Compound & Symmetry & Functional & Remark & Energy relative to the composition-weighted average of CoSi$_{2}$ and PtSi$_{2}$ in their Fm$\bar{3}$m forms [meV/atom] \\
\hline
cubic Co$_{3}$PtSi$_{8}$ & Pm$\bar{3}$m & SOGGA & doubtful & 4.443 \\